At the GGA-PBEsol level, the band of the Ga-H stretch of GaH bonded to three N (one mode per cell) at the reacting site before the step H* + H* → H2(g) (at two bonded surface atoms (Ga-H and N-H)) on otherwise clean GaN(10-10) (cell covering 1.3 square nanometres) shows a harmonic wavenumber of 1944 cm⁻¹. According to harmonic transition-state theory on optB88-vdW//rev-vdW-DF2, the reaction cyclo[CH2CH2CH2CH2CH]* → cyclo[CH2CH2CH2CHCH]* + H* on Al-terminated Al3Ti(110) (remark: the same calculation in rev-vdW-DF2 missed its lab check on barriers) has a log10 of the rate constant of the forward reaction in s⁻¹ at 200 °C of 2.6, a log10 of the rate constant of the forward reaction in s⁻¹ at 300 °C of 4.4, a log10 of the rate constant of the forward reaction in s⁻¹ at 400 °C of 5.7 and a log10 of the reverse rate constant in s⁻¹ at 300 °C, per site at unit coverages of 6.0. According to transition-state theory with Eckart tunneling on ωB97M-V//ωB97X-D3(BJ), the gas-phase oxidative addition Rh(C2H4)(acac) + Si2H6 → Rh(C2H4)(SiH3)2(acac) (acac: acetylacetonate) (remark: this method missed its lab check on rates; in ωB97M-V at 300 °C it's limited by collisions, so only an upper bound; overstated, as the saddle lies below the reactants; may be far slower at low pressure) has a log₁₀ of the rate coefficient in cm³ molecule⁻¹ s⁻¹ at 100 °C in the high-pressure limit of -9.5, a log₁₀ of the rate coefficient in cm³ molecule⁻¹ s⁻¹ at 200 °C in the high-pressure limit of -9.4, a log₁₀ of the rate coefficient in cm³ molecule⁻¹ s⁻¹ at 300 °C in the high-pressure limit of -9.4 and a log₁₀ of the rate coefficient in cm³ molecule⁻¹ s⁻¹ at 400 °C in the high-pressure limit of -9.4. At the HSE06 on r2SCAN+rVV10 geometries level, an unsupported 4-cation-layer (100) slab cleaved from ferroelectric o-HfO2 (Pca21) (polar axis [001], H2O-covered surfaces (2 H2O/25 Å² each)) (remark: the same calculation in r2SCAN+rVV10 missed its lab check) shows a surface energy σ (mean of both faces, relative to the crystal and free H2O at 0 K) of 0.03 J m⁻² and a mean H2O uptake energy per molecule, relative to the adsorbate-free film (negative if downhill) of -1.141 eV. At the r2SCAN on r2SCAN+rVV10 geometries level, a Cl atom (bonded to Al and 2 Ru of the surface; one of 2 alike) of reacted SiCl4 (split into Cl2Si (on Ru) and 2 × Cl (on Al and Ru)) on bare RuAl (110) substrate (adsorbate coverage of 1.00 per nm²) (remark: other products may be lower) shows an atoms-in-molecules (AIM) charge on Cl in the ground state of -0.64 e, a net Bader charge of the core-ionized chlorine atom, core-hole charge included of -0.11 e and an extra electrons in the adsorbate's Bader volumes with the core hole relative to the ground state (overestimate of charge transfer) of 0.56. According to ωB97M-V/C-PCM//B3LYP-D4, cleavage by F⁻ in water of the Si–N bond of a corner Si(OH)-NH unit in the silicon nitride cage cluster Si4(NH)6 with its remaining corners capped by H (extra explicit waters: 3, etchant: 1 M, mechanism: associative) (remark: this method missed its lab check) has a reactant-complex free energy at 25 °C, referenced to the free reactants of 14.6 kJ mol⁻¹, a G_rel of the 1st TS (forming Si–F bond, 25 °C, zero at separated reactants) of 49.4 kJ mol⁻¹, a relative Gibbs energy of intermediate 1 (adduct, 25 °C, separated reactants = 0) of 35.1 kJ mol⁻¹, a Gibbs free energy change from the isolated reactants to the second transition state (hydrogen transfer) at 25 °C of 59.0 kJ mol⁻¹, a second-intermediate free energy referenced to the free reactants (adduct, 25 °C) of 42.2 kJ mol⁻¹ and a G_rel of the 3rd TS (Si-N bond-breaking step, T = 25 °C, zero at isolated reactants) of 47.0 kJ mol⁻¹. According to scalar-relativistic r2SCAN, a pair of neutral Ar and Ba atoms in vacuum (lowest potential curve found, separated-atom asymptote set to zero) (remark: not checked against measurements) has a V(r = 0.6 Å) of 997.0 eV, a V(r = 0.7 Å) of 606.0 eV, a V(r = 0.8 Å) of 395.1 eV, a V(r = 0.9 Å) of 269.1 eV, a V(r = 1 Å) of 187.9 eV and a V(r = 1.1 Å) of 131.4 eV. At the r2SCAN+rVV10 level, vacancy-compensated Sc-doped ZrO2 in the antipolar Pbca structure, 6.25% Sc on cation sites, 1.56% V_O on O sites (film constrained in plane to the (001) net of the polar phase, biaxially strained by +3%, own lowest-energy orientation, alloy modeled by one Zr30Sc2O63 SQS) (remark: not checked against measurements) shows a calculated band gap (counting any defect levels) of 3.85 eV. At the PBEsol + transition-state theory with r2SCAN vibrations level, La-Si divacancy in lanthanum disilicide (LaSi2) [I4_1/amd] (remark: the same calculation in r2SCAN missed its lab check on diffusion in compounds; a lower path may exist) shows a base-10 logarithm of the point-defect diffusivity (cm²/s) at 300 °C for migration within the basal plane of -19.4. At the r²SCAN level, C on O's site next to C on O's site in α-Al2O3 [R-3c] (charge +2, atom: Al with 4 O at 1.73 to 2.16 Å and 2 C at 2.06 to 2.07 Å, 2.1 Å from the defect) shows a QTAIM atomic charge of Al in the ground state of 2.46 e and a Δq_Bader(Al) relative to the pristine bulk of -0.05 e. According to HSE06 on r2SCAN geometries, a Ga atom (bonded to 4 O at 1.84 to 1.87 Å) in low-density a-InGaZnO4 (ρ = 5.53 g/cm³) (quenched structure 8, no defects) (remark: such values missed their lab check; a learned potential made the glass) has a C_Q(⁷¹Ga) of 11.8 MHz. According to HSE, Li2BaSi [Pmmn] (r²SCAN meta-GGA geometry, axes labelled b, c, a from longest to shortest) (remark: its Fermi surface is small, so slight doping could change this greatly) has a ballistic conductance per unit area across the (111) plane of 0.0221 ×10¹⁵ S/m². At the r2SCAN-D4//ωB97X-D3(BJ) level, the gas-phase electron–TaCl2Br3 collision process yielding the TaClBr3⁺ fragment ion, a neutral Cl atom and 2 free electrons (remark: not checked against measurements) shows a thermochemical threshold at 0 K of 10.52 eV. According to ωB97M-V/SMD//B3LYP-D4, the aqueous cleavage of the Hf-O bond of Hf(OH)3-OY(OH)2(H2O) (a cluster model of doped or mixed HfO2) by HF (3 additional explicit waters, etchant concentration 1 mol/L, via initial coordination of the entering group to the metal) (remark: this method missed its lab check; includes the metal's uptake of water; the metal may hold too few waters; forms with a further bridge, which can be much lower, were left out) has a reactant-complex free energy at 25 °C, referenced to the free reactants of -112.6 kJ mol⁻¹, a G_rel of the 1st TS (forming Hf–F bond, 25 °C, zero at separated reactants) of -91.7 kJ mol⁻¹, a relative Gibbs energy ΔG of the intermediate (bond uncleaved, incoming non-water group bound to the metal, 25 °C, separated reactants as zero) of -154.3 kJ mol⁻¹, a Gibbs energy at 25 °C of the second transition state, where the hafnium–oxygen bond breaks, referenced to infinitely separated reactants of -91.8 kJ mol⁻¹ and a Gibbs free energy of the product complex relative to the separated reactants at 25 °C of -121.3 kJ mol⁻¹. At the scalar-relativistic r2SCAN level, a pair of neutral Cr and Ge atoms in vacuum (lowest state found, head-on (180° c.m. scattering), c.m. energies) (remark: not checked against measurements) shows a distance of closest approach at 1 eV of 1.799 Å, a distance of closest approach at 3 eV of 1.682 Å, a distance of closest approach at 10 eV of 1.483 Å, a distance of closest approach at 30 eV of 1.259 Å, a distance of closest approach at 100 eV of 1.001 Å and a distance of closest approach at 300 eV of 0.763 Å. According to PBEsol ΔSCF on r2SCAN+rVV10 geometries, a surface Ti atom (bonded to H and 8 Si, and to Ge of the adsorbate; level with the adsorbate-free surface's top heavy atom) beside reacted GeH4 (split into GeH3 (on Si and Ti) and H (on Si and Ti)) on bare C54-TiSi2(001) (coverage 0.64 per nm²) (remark: its lab check passed, but had no case like this; the thin slab distorts; the surface is metastable, as it has a lower form; other products may be lower) has a Ti 2p3/2 CLS relative to the substrate component of 0.34 eV.